Relaxed structures from a DFT study of Cl substituting for Si at the metastable form of the coincidence interface of Si-terminated NiSi2(111) with N-terminated TiN(111)

They can include metastable forms and reference structures, such as a clean host or a free molecule. Learned potentials proposed many of the starting structures, and made any amorphous part.

A periodic cell (ClN48Ni36Si71Ti36), relaxed in r2SCAN with the first 45 atoms held:
192
Lattice="9.52 3.2978 0 -7.616 6.5957 0 -0.0978 -0.2688 24.8727" pbc="T T T"
Ti 0.23 1.734 19.207
Ti 2.212 3.739 19.192
Ti -0.53 4.455 19.18
Ti 3.134 1.023 19.334
Ti -2.58 2.3 19.33
Ti -3.425 4.989 19.309
Ti -6.394 5.539 19.324
Ti 4.136 5.991 19.331
Ti 1.374 6.605 19.339
Ti 7.956 2.834 19.395
Ti 5.018 3.283 19.395
Ti -1.523 7.114 19.366
N 4.733 1.567 20.428
N 1.815 2.122 20.371
N -0.968 2.896 20.363
N 6.617 3.94 20.432
N 1.079 4.915 20.362
N 0.097 7.712 20.428
N 0.018 0.171 20.532
N 3.673 4.339 20.528
N -1.768 5.422 20.497
N -3.869 3.402 20.581
N -4.79 5.954 20.581
N 2.978 7.175 20.591
Si -5.063 4.414 21.464
Si 0.92 1.249 21.676
Si -1.271 4.122 21.666
Si 2.285 4.577 21.665
Si 6.45 4.294 22.107
Si 0.495 7.688 22.103
Si -3.096 7.839 22.106
Ni -3.22 3.271 22.644
Ni -4.995 6.576 22.648
Ni 2.54 6.683 22.647
Ni 0.652 3.313 22.863
Ni 8.339 3.252 22.881
Ni 4.474 3.402 22.885
Ni -1.339 6.583 22.905
Si -1.232 2.18 23.397
Si 2.574 2.246 23.407
Si 0.606 5.511 23.41
Si 6.363 2.216 23.459
Si -3.17 5.428 23.485
Si 4.391 5.565 23.486
Si 2.633 8.836 23.491
Si -3.105 3.56 0.072
Si -4.94 6.844 0.076
Si 2.651 6.91 0.076
Si 0.749 3.579 0.197
Si 4.524 3.619 0.218
Si 8.418 3.572 0.212
Si -1.192 6.82 0.229
Ni 2.66 2.427 0.925
Ni -1.198 2.489 0.904
Ni 6.461 2.469 0.919
Ni 0.771 5.805 0.933
Ni -3.1 5.719 0.983
Ni 4.523 5.814 0.983
Ni 2.698 9.065 0.986
Si 0.729 1.383 1.674
Si -1.151 4.673 1.676
Si 2.638 4.654 1.679
Si 6.441 4.681 1.67
Si -3.062 7.94 1.689
Si 0.766 7.982 1.711
Si -4.975 4.667 1.789
Si 2.644 2.439 3.248
Si -1.18 2.476 3.228
Si 6.462 2.458 3.255
Si -3.101 5.742 3.29
Si 0.744 5.78 3.258
Si 4.536 5.783 3.286
Si 2.664 9.053 3.293
Ni 0.711 1.375 3.987
Ni 2.629 4.637 3.991
Ni -1.162 4.676 3.993
Ni 6.457 4.66 3.977
Ni -3.062 7.941 4.011
Ni -4.986 4.655 4.147
Ni 0.755 7.968 4.054
Si 4.551 3.555 4.742
Si -3.051 3.548 4.804
Si 0.72 3.556 4.794
Si 8.353 3.569 4.818
Si -4.997 6.889 4.828
Si -1.156 6.863 4.805
Si 2.63 6.82 4.86
Si 2.614 4.604 6.341
Si -1.185 4.675 6.344
Si 6.476 4.659 6.311
Si 0.705 1.365 6.363
Si 0.774 7.941 6.418
Si -3.071 7.952 6.369
Si -5.002 4.684 6.476
Ni 4.576 3.571 6.991
Ni -3.025 3.537 7.096
Ni 0.674 3.563 7.076
Ni 8.332 3.557 7.126
Ni -5.008 6.947 7.097
Ni -1.155 6.854 7.093
Ni 2.622 6.766 7.166
Si -3.117 5.767 7.824
Si 6.466 2.418 7.883
Si 4.613 5.733 7.878
Si -1.157 2.412 7.989
Si 2.628 2.569 8.019
Si 0.649 5.7 7.983
Si 2.674 9.073 8.011
Si 4.729 3.537 9.281
Si 0.734 3.313 9.474
Si -2.925 3.408 9.537
Si 2.62 6.251 9.505
Si -1.214 6.692 9.549
Si 8.357 3.391 9.591
Ni -3.181 5.56 10.02
Ni 6.391 2.291 10.146
Ni 0.937 1.025 10.174
Ni 2.764 3.931 10.21
Ni 4.753 5.559 10.193
Ni 2.336 8.449 10.179
Ni -1.13 2.299 10.331
Si -5.074 4.47 10.327
Ni 0.602 5.475 10.293
Cl -4.447 7.299 10.621
Si 6.579 4.332 11.306
Si -1.451 4.874 11.326
Si 0.398 7.703 11.287
Si 4.502 2.248 11.395
Si 0.255 1.688 12.21
Si -6.3 5.499 12.246
Si 2.202 3.954 12.273
Si 4.262 6.067 12.291
N 4.69 1.739 13.05
N 1.782 2.35 13.035
N -1.839 5.391 12.991
N 0.103 7.716 13.037
N 0.162 0.075 13.068
N 6.648 3.931 13.069
N 3.706 4.545 13.145
N 3.018 7.189 13.087
N -0.854 2.651 13.208
N 1.067 4.912 13.225
N -4.885 6.021 13.203
N -3.899 3.251 13.254
Ti -3.182 6.583 14.084
Ti 6.356 2.189 14.181
Ti -2.233 3.792 14.186
Ti -0.29 6.055 14.152
Ti -1.335 1.065 14.337
Ti 1.642 0.611 14.447
Ti 3.52 2.751 14.384
Ti 0.59 3.347 14.426
Ti 5.423 4.888 14.391
Ti 1.556 8.273 14.355
Ti -5.019 4.434 14.481
Ti 2.515 5.589 14.478
N -1.575 7.146 15.441
N 3.242 1.092 15.547
N -0.652 4.436 15.524
N -3.431 4.968 15.527
N 0.31 1.656 15.595
N -2.544 2.193 15.561
N 7.915 2.75 15.553
N 5.089 3.267 15.568
N 2.243 3.865 15.598
N -6.349 5.533 15.614
N 4.131 6.056 15.645
N 1.246 6.653 15.573
Ti -1.904 5.511 16.722
Ti 0.008 0.009 16.826
Ti 4.772 1.635 16.789
Ti 1.931 2.204 16.812
Ti -0.959 2.744 16.788
Ti -3.812 3.296 16.832
Ti 6.648 3.84 16.837
Ti 3.826 4.421 16.846
Ti 0.962 4.991 16.791
Ti -4.718 6.061 16.81
Ti 0.027 7.722 16.802
Ti 2.868 7.204 16.867
N 1.583 0.55 18.034
N 0.636 3.316 17.965
N -2.214 3.891 18.012
N 2.565 5.512 18.041
N -0.287 6.105 18.034
N -1.323 1.118 18.054
N 6.351 2.203 18.113
N 3.53 2.701 18.05
N -5.059 4.419 18.08
N 5.396 4.936 18.09
N -3.131 6.601 18.061
N 1.574 8.281 18.09

A periodic cell (ClN48Ni36Si71Ti36), relaxed in r2SCAN with the first 45 atoms held:
192
Lattice="9.52 3.2978 0 -7.616 6.5957 0 -0.0978 -0.2688 24.8727" pbc="T T T"
Ti 0.23 1.734 19.207
Ti 2.212 3.739 19.192
Ti -0.53 4.455 19.18
Ti 3.134 1.023 19.334
Ti -2.58 2.3 19.33
Ti -3.425 4.989 19.309
Ti -6.394 5.539 19.324
Ti 4.136 5.991 19.331
Ti 1.374 6.605 19.339
Ti 7.956 2.834 19.395
Ti 5.018 3.283 19.395
Ti -1.523 7.114 19.366
N 4.733 1.567 20.428
N 1.815 2.122 20.371
N -0.968 2.896 20.363
N 6.617 3.94 20.432
N 1.079 4.915 20.362
N 0.097 7.712 20.428
N 0.018 0.171 20.532
N 3.673 4.339 20.528
N -1.768 5.422 20.497
N -3.869 3.402 20.581
N -4.79 5.954 20.581
N 2.978 7.175 20.591
Si -5.063 4.414 21.464
Si 0.92 1.249 21.676
Si -1.271 4.122 21.666
Si 2.285 4.577 21.665
Si 6.45 4.294 22.107
Si 0.495 7.688 22.103
Si -3.096 7.839 22.106
Ni -3.22 3.271 22.644
Ni -4.995 6.576 22.648
Ni 2.54 6.683 22.647
Ni 0.652 3.313 22.863
Ni 8.339 3.252 22.881
Ni 4.474 3.402 22.885
Ni -1.339 6.583 22.905
Si -1.232 2.18 23.397
Si 2.574 2.246 23.407
Si 0.606 5.511 23.41
Si 6.363 2.216 23.459
Si -3.17 5.428 23.485
Si 4.391 5.565 23.486
Si 2.633 8.836 23.491
Si -3.104 3.585 0.072
Si -4.938 6.875 0.071
Si 2.658 6.938 0.073
Si 0.739 3.613 0.192
Si 8.418 3.604 0.206
Si 4.52 3.652 0.213
Si -1.184 6.858 0.226
Ni -1.202 2.514 0.906
Ni 2.645 2.466 0.908
Ni 6.46 2.514 0.913
Ni 0.781 5.842 0.926
Ni -3.09 5.759 0.971
Ni 4.525 5.845 0.981
Ni 2.703 9.102 0.969
Si 0.728 1.416 1.666
Si -1.143 4.705 1.652
Si 2.641 4.689 1.677
Si 6.435 4.721 1.685
Si -3.069 7.991 1.657
Si 0.768 8.026 1.685
Si -4.97 4.707 1.76
Si -1.184 2.525 3.228
Si 2.626 2.512 3.228
Si 6.45 2.539 3.243
Si 0.761 5.844 3.243
Si -3.087 5.812 3.265
Si 4.533 5.841 3.282
Si 2.666 9.11 3.268
Ni 0.706 1.423 3.98
Ni -1.141 4.733 3.951
Ni 2.633 4.698 4.002
Ni 6.442 4.735 4.01
Ni -3.083 8.034 3.959
Ni 0.752 8.048 4.008
Ni -4.973 4.728 4.1
Si -1.17 6.939 4.7
Si -3.039 3.636 4.783
Si 0.729 3.612 4.779
Si 4.546 3.634 4.786
Si 8.335 3.639 4.816
Si 2.629 6.9 4.812
Si -4.99 6.954 4.777
Si 0.698 1.423 6.337
Si -1.122 4.755 6.288
Si -3.095 8.086 6.289
Si -4.993 4.724 6.416
Si 2.633 4.72 6.384
Si 6.442 4.773 6.367
Si 0.749 8.034 6.368
Ni -1.199 6.967 6.933
Ni 0.708 3.592 7.063
Ni 8.324 3.648 7.124
Ni -2.998 3.681 7.056
Ni 4.572 3.653 7.077
Ni 2.623 6.886 7.082
Ni -4.997 7.008 7.06
Si -3.098 5.916 7.771
Si 2.657 9.099 7.847
Si 6.435 2.545 7.897
Si 2.665 2.628 7.934
Si 0.653 5.795 7.908
Si -1.137 2.495 8.022
Si 4.578 5.857 7.99
Si -1.334 6.983 9.224
Si -2.881 3.872 9.334
Si 0.655 3.564 9.479
Si -5.072 7.141 9.463
Si 8.324 3.558 9.571
Si 4.591 3.684 9.559
Ni -3.2 6.062 10.029
Ni 2.755 8.942 10.077
Ni 0.607 1.412 10.2
Ni 6.459 2.433 10.161
Ni 2.677 2.766 10.213
Ni 0.113 5.605 10.16
Ni 5.134 5.769 10.239
Ni -1.467 2.573 10.378
Si -4.839 4.673 10.436
Cl 1.877 6.938 10.59
Si 4.526 1.553 11.212
Si 6.561 4.314 11.394
Si -1.659 5.105 11.385
Si -0.13 7.543 11.422
Si 2.236 3.843 12.192
Si 0.242 1.703 12.27
Si -6.241 5.589 12.307
Si 4.292 6.106 12.263
N 4.699 1.628 13.002
N 3.703 4.546 13.029
N 0.147 0.071 13.093
N 1.796 2.296 13.108
N 6.646 3.898 13.108
N 1.089 4.861 13.15
N -1.88 5.4 13.091
N 3.052 7.247 13.092
N 0.052 7.679 13.108
N -0.873 2.646 13.229
N -4.848 6.053 13.238
N -3.896 3.252 13.287
Ti 6.319 2.166 14.216
Ti -2.231 3.767 14.219
Ti -0.267 5.997 14.214
Ti -3.174 6.579 14.156
Ti 3.54 2.718 14.329
Ti -1.342 1.049 14.365
Ti 0.613 3.345 14.423
Ti 5.402 4.884 14.387
Ti 2.518 5.56 14.419
Ti 1.553 8.262 14.355
Ti 1.642 0.622 14.476
Ti -5.018 4.433 14.506
N -0.651 4.418 15.537
N -1.568 7.134 15.481
N 3.242 1.094 15.565
N 0.306 1.652 15.61
N -2.554 2.18 15.575
N 7.914 2.733 15.564
N 5.081 3.258 15.565
N 2.255 3.858 15.578
N -3.434 4.952 15.563
N -6.356 5.525 15.625
N 4.124 6.043 15.634
N 1.26 6.636 15.562
Ti 0.013 0 16.839
Ti 4.768 1.634 16.806
Ti 1.933 2.205 16.816
Ti -0.955 2.749 16.79
Ti -3.818 3.283 16.842
Ti 6.646 3.828 16.834
Ti 3.828 4.409 16.832
Ti 0.967 4.987 16.784
Ti -1.909 5.504 16.75
Ti -4.724 6.054 16.834
Ti 0.029 7.711 16.804
Ti 2.861 7.179 16.853
N 1.58 0.551 18.041
N 0.637 3.314 17.968
N -2.218 3.883 18.021
N 2.567 5.502 18.038
N -0.279 6.098 18.036
N -1.324 1.115 18.054
N 6.354 2.197 18.115
N 3.531 2.7 18.055
N -5.066 4.411 18.081
N 5.392 4.927 18.091
N -3.132 6.599 18.07
N 1.576 8.274 18.089

A periodic cell (ClN48Ni36Si71Ti36), relaxed in r2SCAN with the first 45 atoms held:
192
Lattice="9.52 3.2978 0 -7.616 6.5957 0 -0.0978 -0.2688 24.8727" pbc="T T T"
Ti 0.23 1.734 19.207
Ti 2.212 3.739 19.192
Ti -0.53 4.455 19.18
Ti 3.134 1.023 19.334
Ti -2.58 2.3 19.33
Ti -3.425 4.989 19.309
Ti -6.394 5.539 19.324
Ti 4.136 5.991 19.331
Ti 1.374 6.605 19.339
Ti 7.956 2.834 19.395
Ti 5.018 3.283 19.395
Ti -1.523 7.114 19.366
N 4.733 1.567 20.428
N 1.815 2.122 20.371
N -0.968 2.896 20.363
N 6.617 3.94 20.432
N 1.079 4.915 20.362
N 0.097 7.712 20.428
N 0.018 0.171 20.532
N 3.673 4.339 20.528
N -1.768 5.422 20.497
N -3.869 3.402 20.581
N -4.79 5.954 20.581
N 2.978 7.175 20.591
Si -5.063 4.414 21.464
Si 0.92 1.249 21.676
Si -1.271 4.122 21.666
Si 2.285 4.577 21.665
Si 6.45 4.294 22.107
Si 0.495 7.688 22.103
Si -3.096 7.839 22.106
Ni -3.22 3.271 22.644
Ni -4.995 6.576 22.648
Ni 2.54 6.683 22.647
Ni 0.652 3.313 22.863
Ni 8.339 3.252 22.881
Ni 4.474 3.402 22.885
Ni -1.339 6.583 22.905
Si -1.232 2.18 23.397
Si 2.574 2.246 23.407
Si 0.606 5.511 23.41
Si 6.363 2.216 23.459
Si -3.17 5.428 23.485
Si 4.391 5.565 23.486
Si 2.633 8.836 23.491
Si -3.095 3.587 0.07
Si -4.932 6.872 0.073
Si 2.659 6.941 0.074
Si 0.757 3.608 0.195
Si 8.424 3.611 0.211
Si 4.53 3.655 0.213
Si -1.181 6.858 0.225
Ni -1.188 2.529 0.914
Ni 2.672 2.46 0.92
Ni 6.464 2.513 0.915
Ni 0.781 5.84 0.919
Ni -3.082 5.755 0.972
Ni 4.532 5.852 0.972
Ni 2.705 9.105 0.98
Si 0.743 1.423 1.671
Si -1.136 4.717 1.682
Si 2.648 4.692 1.662
Si 6.448 4.726 1.674
Si -3.051 7.977 1.686
Si 0.77 8.022 1.689
Si -4.96 4.709 1.767
Si -1.161 2.545 3.236
Si 2.666 2.505 3.237
Si 6.468 2.525 3.246
Si 0.762 5.844 3.238
Si -3.073 5.803 3.271
Si 4.553 5.844 3.27
Si 2.679 9.12 3.278
Ni 0.739 1.447 3.985
Ni 2.646 4.706 3.971
Ni 6.466 4.736 3.99
Ni -1.133 4.754 4.01
Ni -3.045 7.997 4.011
Ni 0.758 8.037 4.017
Ni -4.959 4.723 4.11
Si 4.563 3.624 4.731
Si -3.025 3.633 4.802
Si 0.749 3.631 4.795
Si 8.368 3.644 4.781
Si -4.981 6.947 4.809
Si -1.134 6.943 4.823
Si 2.643 6.901 4.798
Si 0.731 1.468 6.343
Si 2.639 4.72 6.313
Si 6.479 4.748 6.325
Si -3.06 8.041 6.341
Si -4.96 4.738 6.413
Si -1.129 4.781 6.364
Si 0.766 8.041 6.356
Ni 4.56 3.641 6.987
Ni -2.997 3.642 7.095
Ni 0.742 3.661 7.095
Ni 8.364 3.657 7.069
Ni 2.642 6.876 7.096
Ni -5.003 6.971 7.114
Ni -1.124 6.986 7.156
Si 4.587 5.818 7.819
Si -3.064 5.921 7.841
Si 2.652 2.607 7.927
Si 6.438 2.609 7.915
Si 2.641 9.074 7.902
Si 0.73 5.829 7.988
Si -1.071 2.519 8.062
Si 8.413 3.485 9.405
Si 4.472 3.695 9.354
Si -2.986 3.972 9.387
Si 0.723 3.735 9.512
Si 2.577 6.791 9.492
Si -5.143 7.173 9.534
Si -1.217 7.099 9.587
Ni 4.638 5.934 10.055
Ni -3.19 6.192 10.077
Ni 0.52 1.504 10.15
Ni 6.43 2.651 10.173
Ni 2.661 2.799 10.214
Ni 2.559 8.927 10.184
Ni 0.558 5.881 10.251
Ni -1.251 3.008 10.364
Si -4.888 4.828 10.556
Cl 6.468 4.856 10.976
Si 4.529 1.67 11.226
Si -1.51 5.144 11.28
Si 0.473 7.952 11.296
Si 2.235 3.846 12.187
Si 0.258 1.694 12.263
Si -6.317 5.55 12.33
Si 4.182 6.136 12.27
N 4.698 1.643 13.005
N 3.701 4.541 13.021
N -1.852 5.405 13
N 0.125 7.739 13.04
N 0.142 0.084 13.126
N 1.797 2.299 13.108
N 1.08 4.867 13.124
N 2.978 7.228 13.098
N -0.881 2.633 13.215
N -4.885 6.035 13.237
N -3.943 3.236 13.25
N 6.664 3.826 13.389
Ti -0.264 6.023 14.135
Ti -3.195 6.561 14.123
Ti 6.343 2.151 14.154
Ti -2.24 3.781 14.151
Ti 3.525 2.706 14.342
Ti 5.416 4.852 14.348
Ti -1.345 1.044 14.37
Ti 0.6 3.352 14.414
Ti 2.502 5.551 14.433
Ti 1.549 8.254 14.396
Ti 1.645 0.623 14.487
Ti -5.03 4.422 14.504
N -0.661 4.43 15.504
N -3.434 4.948 15.532
N -1.568 7.131 15.462
N 3.246 1.087 15.565
N 0.306 1.657 15.615
N -2.562 2.188 15.57
N 7.918 2.731 15.601
N 5.071 3.255 15.58
N 2.247 3.854 15.578
N -6.354 5.524 15.638
N 4.119 6.035 15.634
N 1.249 6.628 15.562
Ti -1.912 5.488 16.733
Ti 4.769 1.623 16.801
Ti 1.935 2.205 16.816
Ti -0.957 2.755 16.792
Ti -3.824 3.293 16.836
Ti 3.817 4.42 16.842
Ti 0.958 4.987 16.773
Ti -4.717 6.056 16.818
Ti 0.029 7.703 16.817
Ti 0.019 0.004 16.859
Ti 6.639 3.826 16.855
Ti 2.852 7.182 16.864
N 1.588 0.553 18.045
N 0.637 3.315 17.967
N -2.222 3.88 18.016
N 2.56 5.503 18.041
N -0.286 6.091 18.033
N -1.322 1.119 18.056
N 6.352 2.193 18.12
N 3.537 2.701 18.052
N -5.067 4.414 18.081
N 5.387 4.933 18.091
N -3.131 6.594 18.067
N 1.571 8.276 18.095

A periodic cell (ClN48Ni36Si71Ti36), relaxed in r2SCAN with the first 45 atoms held:
192
Lattice="9.52 3.2978 0 -7.616 6.5957 0 -0.0978 -0.2688 24.8727" pbc="T T T"
Ti 0.23 1.734 19.207
Ti 2.212 3.739 19.192
Ti -0.53 4.455 19.18
Ti 3.134 1.023 19.334
Ti -2.58 2.3 19.33
Ti -3.425 4.989 19.309
Ti -6.394 5.539 19.324
Ti 4.136 5.991 19.331
Ti 1.374 6.605 19.339
Ti 7.956 2.834 19.395
Ti 5.018 3.283 19.395
Ti -1.523 7.114 19.366
N 4.733 1.567 20.428
N 1.815 2.122 20.371
N -0.968 2.896 20.363
N 6.617 3.94 20.432
N 1.079 4.915 20.362
N 0.097 7.712 20.428
N 0.018 0.171 20.532
N 3.673 4.339 20.528
N -1.768 5.422 20.497
N -3.869 3.402 20.581
N -4.79 5.954 20.581
N 2.978 7.175 20.591
Si -5.063 4.414 21.464
Si 0.92 1.249 21.676
Si -1.271 4.122 21.666
Si 2.285 4.577 21.665
Si 6.45 4.294 22.107
Si 0.495 7.688 22.103
Si -3.096 7.839 22.106
Ni -3.22 3.271 22.644
Ni -4.995 6.576 22.648
Ni 2.54 6.683 22.647
Ni 0.652 3.313 22.863
Ni 8.339 3.252 22.881
Ni 4.474 3.402 22.885
Ni -1.339 6.583 22.905
Si -1.232 2.18 23.397
Si 2.574 2.246 23.407
Si 0.606 5.511 23.41
Si 6.363 2.216 23.459
Si -3.17 5.428 23.485
Si 4.391 5.565 23.486
Si 2.633 8.836 23.491
Si -3.099 3.558 0.073
Si -4.936 6.839 0.076
Si 2.656 6.907 0.076
Si 0.75 3.57 0.197
Si 4.524 3.613 0.214
Si 8.417 3.572 0.211
Si -1.182 6.82 0.227
Ni 2.663 2.418 0.925
Ni -1.196 2.484 0.916
Ni 6.458 2.472 0.921
Ni 0.781 5.798 0.929
Ni -3.085 5.722 0.977
Ni 4.529 5.804 0.973
Ni 2.696 9.065 0.978
Si 0.735 1.378 1.678
Si 2.645 4.645 1.674
Si -1.142 4.669 1.678
Si 6.442 4.679 1.684
Si -3.057 7.938 1.697
Si 0.763 7.979 1.696
Si -4.967 4.663 1.753
Si 2.654 2.429 3.246
Si -1.173 2.462 3.24
Si 0.754 5.768 3.249
Si 6.456 2.459 3.255
Si -3.08 5.735 3.276
Si 4.545 5.766 3.27
Si 2.663 9.045 3.277
Ni 0.727 1.36 4
Ni 2.641 4.622 3.989
Ni -1.146 4.664 4
Ni 6.455 4.658 4.008
Ni -3.056 7.933 4.031
Ni 0.745 7.964 4.028
Ni -4.973 4.645 4.081
Si 0.736 3.542 4.793
Si 4.559 3.547 4.774
Si -3.052 3.553 4.803
Si 8.353 3.559 4.813
Si -1.146 6.848 4.81
Si 2.64 6.822 4.793
Si -4.985 6.851 4.802
Si 2.64 4.603 6.333
Si 6.459 4.641 6.349
Si 0.724 1.333 6.362
Si -4.979 4.622 6.392
Si -1.152 4.644 6.353
Si -3.054 7.929 6.368
Si 0.744 7.938 6.375
Ni -3.045 3.543 7.095
Ni 0.724 3.521 7.089
Ni 4.568 3.534 7.056
Ni 8.346 3.545 7.121
Ni -4.992 6.831 7.094
Ni -1.141 6.83 7.118
Ni 2.637 6.774 7.068
Si 6.459 2.443 7.934
Si 2.67 2.457 7.869
Si 4.569 5.708 7.908
Si -3.065 5.757 7.869
Si 2.621 8.982 7.911
Si -1.185 2.406 8.009
Si 0.728 5.694 7.965
Si 2.607 6.687 9.431
Si 0.618 3.457 9.451
Si 4.655 3.546 9.513
Si -2.998 3.642 9.472
Si -1.201 6.852 9.541
Si -5.045 6.952 9.483
Si 8.33 3.535 9.618
Ni 2.762 2.514 10.077
Ni -3.163 5.895 10.097
Ni 0.691 1.306 10.236
Ni 6.49 2.403 10.166
Ni 0.559 5.68 10.227
Ni 4.697 5.73 10.172
Ni 2.533 8.794 10.169
Ni -1.323 2.552 10.373
Si -4.932 4.639 10.556
Cl 1.992 4.255 11.209
Si -3.01 8.066 11.183
Si 6.519 4.389 11.331
Si -1.496 4.917 11.316
Si 0.478 7.801 11.294
Si 0.341 1.731 12.303
Si -6.321 5.538 12.315
Si 4.236 6.039 12.328
N 4.698 1.634 12.96
N -1.852 5.393 13.009
N 0.112 7.751 13.046
N 0.133 0.066 13.13
N 6.654 3.95 13.072
N 3.001 7.201 13.099
N 1.783 2.185 13.241
N -0.841 2.666 13.221
N 3.827 4.58 13.241
N -4.891 6.027 13.23
N -3.895 3.281 13.264
N 0.977 4.994 13.415
Ti 3.467 2.798 14.116
Ti -0.331 6.079 14.142
Ti -3.218 6.587 14.121
Ti 6.327 2.205 14.158
Ti -2.23 3.795 14.191
Ti -1.321 1.07 14.338
Ti 0.641 3.401 14.379
Ti 5.437 4.899 14.402
Ti 2.486 5.541 14.39
Ti 1.54 8.271 14.39
Ti 1.63 0.602 14.502
Ti -5.022 4.426 14.502
N 3.238 1.121 15.522
N 5.065 3.265 15.518
N -0.654 4.432 15.549
N -3.436 4.965 15.546
N -1.58 7.162 15.463
N 0.3 1.658 15.627
N -2.532 2.207 15.577
N 7.902 2.753 15.56
N 2.254 3.861 15.572
N -6.361 5.512 15.646
N 1.261 6.654 15.597
N 4.126 6.061 15.659
Ti -1.913 5.529 16.741
Ti 4.76 1.651 16.781
Ti 1.937 2.211 16.803
Ti -0.959 2.745 16.803
Ti -3.798 3.305 16.848
Ti 6.662 3.843 16.833
Ti 3.834 4.411 16.822
Ti 0.957 5.005 16.804
Ti -4.723 6.047 16.834
Ti 0.012 7.729 16.821
Ti 0.001 -0.004 16.854
Ti 2.876 7.2 16.886
N 1.582 0.552 18.039
N 3.526 2.709 18.049
N 0.644 3.318 17.964
N -2.208 3.897 18.018
N 2.57 5.501 18.038
N -0.289 6.107 18.039
N -1.321 1.123 18.061
N 6.344 2.209 18.111
N -5.056 4.414 18.091
N 5.398 4.935 18.086
N -3.138 6.611 18.063
N 1.571 8.272 18.095
